Calculated properties

| Crystal | Case | Method | Remark | Result |
|---|---|---|---|---|
| cubic BN (F-43m) containing 1.3×10²¹ cm⁻³ substitutional C on N sites (1.56% site fraction) | regular array of uncharged dopant atoms, r2SCAN-optimized cell of the undoped host, site point group 3m, spin-orbit effects omitted | DFT (r2SCAN) | not checked against measurements; another form is close in energy, and other methods may prefer it | shift of the valence band edge on doping (aligned at the host's cores) 0.093 eV; spectral weight kept by the valence band edge 80 %; share of the valence band edge on C 6.3 %; spin splitting of the valence band edge (minority minus majority) -0.106 eV; shift of the conduction band edge on doping (aligned at the host's cores) 0.041 eV; spectral weight kept by the conduction band edge 100 % |
| 2H polytype of WS2 (P63/mmc) with tellurium replacing 6.25% of the sulfur (2.3×10²¹ dopant atoms per cm³) | layered bulk, neutral dopants in a periodic supercell, undoped r2SCAN+rVV10 lattice parameters, without SOC | r2SCAN on r2SCAN+rVV10 geometries | not checked against measurements | shift of the valence band edge on doping (aligned at the host's cores) 0.047 eV; spectral weight kept by the valence band edge 96 %; share of the valence band edge on Te 1.3 %; shift of the conduction band edge on doping (aligned at the host's cores) -0.063 eV; spectral weight kept by the conduction band edge 95 %; share of the conduction band edge on Te 4.6 % |
| crystalline AlSb (F-43m) containing 6.25 C_Al impurities per hundred Al sites (1.1×10²¹ cm⁻³) | ordered doping with neutral centers, lattice parameters constrained to undoped r2SCAN+rVV10 values, excluding spin-orbit coupling | LAK on r2SCAN geometries | not checked against measurements | shift of the valence band edge on doping (aligned at the host's cores) 0.015 eV; spectral weight kept by the valence band edge 94 %; share of the valence band edge on C 1.2 %; spin splitting of the valence band edge (minority minus majority) 0.031 eV; shift of the conduction band edge on doping (aligned at the host's cores) 0.010 eV; spectral weight kept by the conduction band edge 83 % |
| Zn2SnO4 (P4122) with Cl on 3.12% of the O sites (1.5×10²¹ cm⁻³) | periodic array of neutral dopants, site beside 3 Zn and 1 Sn, at the undoped r2SCAN lattice, site symmetry 1, no spin-orbit coupling | LAK on r2SCAN geometries | not checked against measurements | shift of the valence band edge on doping (aligned at the host's cores) -0.058 eV; spectral weight kept by the valence band edge 94 %; share of the valence band edge on Cl 0.5 %; shift of the conduction band edge on doping (aligned at the host's cores) 0.001 eV; spectral weight kept by the conduction band edge 98 %; share of the conduction band edge on Cl 1.4 % |
| Al-doped 4H-SiC (P6₃mc, 0.781% of C sites substituted, 3.8×10²⁰ cm⁻³) | neutral impurity under periodic boundary conditions, cubic-like (k) site surrounded by 4 Si, site-symmetry group 3m, cell held at the undoped r2SCAN lattice, without spin-orbit coupling | TASK on r2SCAN geometries | not checked against measurements; another form is close in energy, and other methods may prefer it | shift of the valence band edge on doping (aligned at the host's cores) -0.043 eV; spectral weight kept by the valence band edge 87 %; share of the valence band edge on Al 0.2 %; spin splitting of the valence band edge (minority minus majority) 0.005 eV; shift of the conduction band edge on doping (aligned at the host's cores) 0.017 eV; spectral weight kept by the conduction band edge 98 % |
| Si (Fd-3m) with Pb on 0.781% of the Si sites (3.9×10²⁰ cm⁻³) | periodic array of neutral dopants, at the undoped r2SCAN lattice, no spin-orbit coupling | HSE06 on r2SCAN geometries | not checked against measurements | shift of the valence band edge on doping (aligned at the host's cores) 0.043 eV; spectral weight kept by the valence band edge 95 %; share of the valence band edge on Pb 3.6 %; shift of the conduction band edge on doping (aligned at the host's cores) -0.003 eV; spectral weight kept by the conduction band edge 99 %; share of the conduction band edge on Pb 1.3 % |
| InGaZnO4 (R3m) with Ge on 11.1% of the Zn sites (1.4×10²¹ cm⁻³) | crystal with Ga and Zn in separate layers, periodic array of neutral dopants, at the undoped r2SCAN lattice, site symmetry m, no spin-orbit coupling | HSE06 on r2SCAN geometries | not checked against measurements | shift of the valence band edge on doping (aligned at the host's cores) -0.156 eV; spectral weight kept by the valence band edge 64 %; share of the valence band edge on Ge 0.1 %; shift of the conduction band edge on doping (aligned at the host's cores) -0.412 eV; spectral weight kept by the conduction band edge 97 %; share of the conduction band edge on Ge 2.4 % |
| Ge-doped Zn2SnO4 (P4122) with 6.25% of the Sn sites substituted (7.7×10²⁰ cm⁻³) | periodic neutral impurities, r2SCAN lattice of the undoped host, spin-orbit coupling neglected | DFT (r2SCAN) | not checked against measurements | shift of the valence band edge on doping (aligned at the host's cores) 0.005 eV; spectral weight kept by the valence band edge 99 %; share of the valence band edge on Ge 0.0 %; shift of the conduction band edge on doping (aligned at the host's cores) -0.010 eV; spectral weight kept by the conduction band edge 100 %; share of the conduction band edge on Ge 1.5 % |
| GaSb (F-43m) with Ge on 3.12% of the Sb sites (5.5×10²⁰ cm⁻³) | periodic array of neutral dopants, at the undoped r2SCAN+rVV10 lattice, no spin-orbit coupling | LAK on r2SCAN geometries | not checked against measurements | shift of the valence band edge on doping (aligned at the host's cores) 0.060 eV; spectral weight kept by the valence band edge 99 %; share of the valence band edge on Ge 2.2 %; shift of the conduction band edge on doping (aligned at the host's cores) 0.020 eV; spectral weight kept by the conduction band edge 100 %; share of the conduction band edge on Ge 1.8 % |
| cubic ZnS (F-43m) containing 1.6×10²¹ cm⁻³ substitutional Br on S sites (6.25% site fraction) | periodic neutral impurities, r2SCAN lattice of the undoped host, spin-orbit coupling neglected | TASK on r2SCAN geometries | not checked against measurements | shift of the valence band edge on doping (aligned at the host's cores) -0.078 eV; spectral weight kept by the valence band edge 95 %; share of the valence band edge on Br 1.9 %; shift of the conduction band edge on doping (aligned at the host's cores) -0.199 eV; spectral weight kept by the conduction band edge 84 %; share of the conduction band edge on Br 0.9 % |
| 2H-WS2 (P63/mmc) substitutionally doped with zirconium to 7.7×10²⁰ cm⁻³ (4.17% of the tungsten sites) | layered bulk, neutral dopants in a periodic supercell, undoped r2SCAN+rVV10 lattice parameters, without SOC | LAK on r2SCAN+rVV10 geometries | not checked against measurements; its carriers just fill a band of the ordered array, and might be free in a random alloy | shift of the valence band edge on doping (aligned at the host's cores) 0.145 eV; spectral weight kept by the valence band edge 88 %; share of the valence band edge on Zr 3.5 %; shift of the conduction band edge on doping (aligned at the host's cores) 0.047 eV; spectral weight kept by the conduction band edge 95 %; share of the conduction band edge on Zr 0.5 % |
| F-43m AlP containing 3.8×10²⁰ cm⁻³ of Mg_Al defects (1.56% of Al sites) | periodic neutral impurities, r2SCAN lattice of the undoped host, spin-orbit coupling neglected | LAK on r2SCAN geometries | not checked against measurements | shift of the valence band edge on doping (aligned at the host's cores) 0.072 eV; spectral weight kept by the valence band edge 82 %; share of the valence band edge on Mg 1.0 %; shift of the conduction band edge on doping (aligned at the host's cores) 0.025 eV; spectral weight kept by the conduction band edge 99 %; share of the conduction band edge on Mg 0.2 % |
| ZnTe (F-43m) with Ga on 6.25% of the Zn sites (1.1×10²¹ cm⁻³) | periodic array of neutral dopants, at the undoped r2SCAN+rVV10 lattice, no spin-orbit coupling | HSE06 on r2SCAN geometries | not checked against measurements; its carriers are neither clearly free nor bound | shift of the valence band edge on doping (aligned at the host's cores) -0.021 eV; spectral weight kept by the valence band edge 99 %; share of the valence band edge on Ga 0.5 % |
| 2H-MoS2 (P63/mmc) substitutionally doped with tellurium to 3.7×10²⁰ cm⁻³ (1% of the sulfur sites) | layered bulk, neutral dopants in a periodic supercell, undoped r2SCAN+rVV10 lattice parameters, without SOC | LAK on r2SCAN+rVV10 geometries | not checked against measurements | shift of the valence band edge on doping (aligned at the host's cores) 0.003 eV; spectral weight kept by the valence band edge 100 %; share of the valence band edge on Te 0.3 %; shift of the conduction band edge on doping (aligned at the host's cores) -0.013 eV; spectral weight kept by the conduction band edge 98 %; share of the conduction band edge on Te 0.7 % |
| crystalline ZnSe (F-43m) containing 6.25 In_Zn impurities per hundred Zn sites (1.4×10²¹ cm⁻³) | periodic neutral impurities, r2SCAN lattice of the undoped host, spin-orbit coupling neglected | DFT (r2SCAN) | not checked against measurements; its carriers are neither clearly free nor bound | shift of the valence band edge on doping (aligned at the host's cores) -0.005 eV; spectral weight kept by the valence band edge 97 %; share of the valence band edge on In 0.7 %; spin splitting of the valence band edge (minority minus majority) 0.021 eV; shift of the conduction band edge on doping (aligned at the host's cores) -0.219 eV; spectral weight kept by the conduction band edge 86 % |
| F-43m AlSb containing 2.7×10²⁰ cm⁻³ of Si_Al defects (1.56% of Al sites) | ordered doping with neutral centers, lattice parameters constrained to undoped r2SCAN+rVV10 values, excluding spin-orbit coupling | TASK on r2SCAN geometries | not checked against measurements | shift of the valence band edge on doping (aligned at the host's cores) -0.009 eV; spectral weight kept by the valence band edge 100 %; share of the valence band edge on Si 0.2 %; spin splitting of the valence band edge (minority minus majority) 0.005 eV |
| 4H-SiC (P63mc) with S on 1.56% of the Si sites (7.6×10²⁰ cm⁻³) | periodic array of neutral dopants, site beside 4 C (hexagonal), at the undoped r2SCAN lattice, site symmetry m, no spin-orbit coupling | TASK on r2SCAN geometries | not checked against measurements; another form is close in energy, and other methods may prefer it | shift of the valence band edge on doping (aligned at the host's cores) 0.045 eV; spectral weight kept by the valence band edge 86 %; share of the valence band edge on S 3.6 %; shift of the conduction band edge on doping (aligned at the host's cores) 0.020 eV; spectral weight kept by the conduction band edge 68 %; share of the conduction band edge on S 3.3 % |
| GaP (F-43m) with C on 3.12% of the Ga sites (7.7×10²⁰ cm⁻³) | periodic array of neutral dopants, at the undoped r2SCAN lattice, no spin-orbit coupling | LAK on r2SCAN geometries | not checked against measurements | shift of the valence band edge on doping (aligned at the host's cores) -0.024 eV; spectral weight kept by the valence band edge 96 %; share of the valence band edge on C 0.4 %; spin splitting of the valence band edge (minority minus majority) 0.010 eV |
| bromine-doped R3m InGaZnO4 with a dopant concentration of 3.1×10²¹ cm⁻³ (6.25% of the oxygen sites) | Ga and Zn in separate layers, periodic neutral dopants, site beside 1 Ga and 3 Zn, undoped r2SCAN lattice, site symmetry 3m, no SOC | HSE06 on r2SCAN geometries | not checked against measurements; the structure may be peculiar to so small a cell | shift of the valence band edge on doping (aligned at the host's cores) -0.276 eV; spectral weight kept by the valence band edge 53 %; share of the valence band edge on Br 21 %; shift of the conduction band edge on doping (aligned at the host's cores) -0.403 eV; spectral weight kept by the conduction band edge 89 %; share of the conduction band edge on Br 1.6 % |
| Zn2SnO4 (P4122) with 6.25% Hf substitution for Zn (1.5×10²¹ cm⁻³) | r2SCAN cell dimensions of the dopant-free crystal, periodic neutral dopants on 6-coordinate sites with O ligands, local point group 2, spin-orbit effects excluded | TASK on r2SCAN geometries | not checked against measurements; another form is close in energy, and other methods may prefer it | shift of the valence band edge on doping (aligned at the host's cores) -0.110 eV; spectral weight kept by the valence band edge 84 %; share of the valence band edge on Hf 0.2 %; shift of the conduction band edge on doping (aligned at the host's cores) -0.183 eV; spectral weight kept by the conduction band edge 99 %; share of the conduction band edge on Hf 1.2 % |
| F-43m AlP containing 3.8×10²⁰ cm⁻³ of Sn_Al defects (1.56% of Al sites) | periodic neutral impurities, r2SCAN lattice of the undoped host, spin-orbit coupling neglected | DFT (r2SCAN) | not checked against measurements | shift of the valence band edge on doping (aligned at the host's cores) -0.019 eV; spectral weight kept by the valence band edge 99 %; share of the valence band edge on Sn 0.3 %; shift of the conduction band edge on doping (aligned at the host's cores) -0.034 eV; spectral weight kept by the conduction band edge 99 %; share of the conduction band edge on Sn 3.0 % |
| F-43m InAs containing 2.8×10²⁰ cm⁻³ of B_In defects (1.56% of In sites) | ordered doping with neutral centers, lattice parameters constrained to undoped r2SCAN+rVV10 values, excluding spin-orbit coupling | LAK on r2SCAN geometries | not checked against measurements | shift of the valence band edge on doping (aligned at the host's cores) 0.001 eV; spectral weight kept by the valence band edge 98 %; share of the valence band edge on B 0.1 %; shift of the conduction band edge on doping (aligned at the host's cores) -0.079 eV; spectral weight kept by the conduction band edge 95 %; share of the conduction band edge on B 1.5 % |
| InAlP2 (P-4m2) with Sn on 12.5% of the In sites (1.4×10²¹ cm⁻³) | ordered alloy, periodic array of neutral dopants, at the undoped r2SCAN lattice, no spin-orbit coupling | LAK on r2SCAN geometries | not checked against measurements; its carriers are neither clearly free nor bound | shift of the valence band edge on doping (aligned at the host's cores) -0.056 eV; spectral weight kept by the valence band edge 98 %; share of the valence band edge on Sn 1.2 %; spin splitting of the valence band edge (minority minus majority) 0.023 eV; shift of the conduction band edge on doping (aligned at the host's cores) -0.106 eV; spectral weight kept by the conduction band edge 98 % |
| P63mc AlN containing 3.0×10²¹ cm⁻³ of Si_Al substitutional defects (6.25% of Al sites) | regular array of uncharged dopant atoms, r2SCAN-optimized cell of the undoped host, site point group 3m, spin-orbit effects omitted | DFT (r2SCAN) | not checked against measurements; another form is close in energy, and other methods may prefer it; its carriers are neither clearly free nor bound | shift of the valence band edge on doping (aligned at the host's cores) -0.064 eV; spectral weight kept by the valence band edge 95 %; share of the valence band edge on Si 0.8 % |
| SiGe (F-43m) with Be on 6.25% of the Ge sites (1.5×10²¹ cm⁻³) | ordered alloy, periodic array of neutral dopants, at the undoped r2SCAN lattice, no spin-orbit coupling | TASK on r2SCAN geometries | not checked against measurements | shift of the valence band edge on doping (aligned at the host's cores) 0.326 eV; spectral weight kept by the valence band edge 95 %; share of the valence band edge on Be 4.9 %; shift of the conduction band edge on doping (aligned at the host's cores) 0.165 eV; spectral weight kept by the conduction band edge 97 %; share of the conduction band edge on Be 0.5 % |
| Zn2SnO4 (P4122) with H on 3.12% of the O sites (1.5×10²¹ cm⁻³) | periodic array of neutral dopants, site beside 3 Zn and 1 Sn, at the undoped r2SCAN lattice, site symmetry 1, no spin-orbit coupling | HSE06 on r2SCAN geometries | not checked against measurements | shift of the valence band edge on doping (aligned at the host's cores) -0.033 eV; spectral weight kept by the valence band edge 88 %; share of the valence band edge on H 0.1 %; shift of the conduction band edge on doping (aligned at the host's cores) 0.112 eV; spectral weight kept by the conduction band edge 93 %; share of the conduction band edge on H 2.6 % |
| F-43m GaP containing 3.9×10²⁰ cm⁻³ of C_Ga defects (1.56% of Ga sites) | periodic neutral impurities, r2SCAN lattice of the undoped host, spin-orbit coupling neglected | TASK on r2SCAN geometries | not checked against measurements | shift of the valence band edge on doping (aligned at the host's cores) -0.007 eV; spectral weight kept by the valence band edge 98 %; share of the valence band edge on C 0.2 %; spin splitting of the valence band edge (minority minus majority) 0.003 eV; shift of the conduction band edge on doping (aligned at the host's cores) -0.071 eV; spectral weight kept by the conduction band edge 50 % |
| anatase-phase TiO2 (space group I41/amd) with 6.25% of the Ti atoms replaced by Si (1.8×10²¹ cm⁻³) | periodic neutral impurities, r2SCAN lattice of the undoped host, spin-orbit coupling neglected | DFT (r2SCAN) | not checked against measurements | shift of the valence band edge on doping (aligned at the host's cores) 0.065 eV; spectral weight kept by the valence band edge 96 %; share of the valence band edge on Si 0.0 %; shift of the conduction band edge on doping (aligned at the host's cores) 0.072 eV; spectral weight kept by the conduction band edge 93 %; share of the conduction band edge on Si 0.1 % |
| MgZnO2, Pmc2₁ phase, with 12.5% of Mg replaced by In (2.6 × 10^21 cm^-3) | ordered-alloy model without spin-orbit coupling, periodic arrangement of neutral dopant atoms, undoped bulk r2SCAN cell dimensions | LAK on r2SCAN geometries | not checked against measurements | shift of the valence band edge on doping (aligned at the host's cores) -0.071 eV; spectral weight kept by the valence band edge 97 %; share of the valence band edge on In 0.5 %; shift of the conduction band edge on doping (aligned at the host's cores) -0.484 eV; spectral weight kept by the conduction band edge 93 %; share of the conduction band edge on In 17 % |
| GaN:Hf (P6₃mc) with [Hf] = 6.1×10²⁰ cm⁻³ (1.39% of Ga sites) | periodic neutral impurities, r2SCAN lattice of the undoped host, spin-orbit coupling neglected | LAK on r2SCAN geometries | not checked against measurements | shift of the valence band edge on doping (aligned at the host's cores) -0.046 eV; spectral weight kept by the valence band edge 97 %; share of the valence band edge on Hf 0.2 %; shift of the conduction band edge on doping (aligned at the host's cores) -0.012 eV; spectral weight kept by the conduction band edge 99 %; share of the conduction band edge on Hf 0.4 % |
| Zn2SnO4 (P4122) with 25% Ge substitution for Sn (3.1×10²¹ cm⁻³) | periodic neutral impurities, r2SCAN lattice of the undoped host, spin-orbit coupling neglected | HSE06 on r2SCAN geometries | not checked against measurements | shift of the valence band edge on doping (aligned at the host's cores) 0.046 eV; spectral weight kept by the valence band edge 97 %; share of the valence band edge on Ge 0.1 %; shift of the conduction band edge on doping (aligned at the host's cores) -0.006 eV; spectral weight kept by the conduction band edge 99 %; share of the conduction band edge on Ge 6.2 % |
| Zn2SnO4 (P4122) with 12.5% Ge substitution for Zn (3.1×10²¹ cm⁻³) | r2SCAN cell dimensions of the dopant-free crystal, periodic neutral dopants on 4-coordinate sites with O ligands, local point group 2, spin-orbit effects excluded | TASK on r2SCAN geometries | not checked against measurements; another form is close in energy, and other methods may prefer it | shift of the valence band edge on doping (aligned at the host's cores) -0.022 eV; spectral weight kept by the valence band edge 92 %; share of the valence band edge on Ge 0.2 % |